Calculated properties

[HSE03] PdNb5 in Cmmm, #65: electronic density of states near the Fermi level (within about 0.2 eV) = 0.702 states/eV per atom